MACE-MPA-0 (machine-learned potential) gives La<sub>2</sub>Y<sub>2</sub>Ge<sub>2</sub>O in I4/mmm a V/N of 25 Å³/atom. r2SCAN+rVV10 predicts that LaY3PtCu3 in Pmm2 has a V/N of 22 Å³/atom. HSE06 gives CdNbVO6 in Amm2 a V/N of 19 Å³/atom. PET-MAD-S 1.6 (machine-learned potential) gives La<sub>3</sub>Pd<sub>2</sub>Ge<sub>4</sub> in C2/m a V/N of 23 Å³/atom. r2SCAN gives BaPtPdAl<sub>2</sub> in Cmme a V/N of 21 Å³/atom. PBEsol gives Ge<sub>5</sub>Si<sub>2</sub>C in Cmm2 a V/N of 19 Å³/atom. r2SCAN predicts that Ti3MoGa2 in P4/mmm has a V/N of 16 Å³/atom. PET-OMAD-S (machine-learned potential) predicts that Ag<sub>4</sub>Zn<sub>2</sub>Ga<sub>5</sub> in C2/m has a V/N of 16 Å³/atom.